r²SCAN run on LaHfNbO5 (R-3m, rhombohedral) finished: E_f = -3.2 eV per atom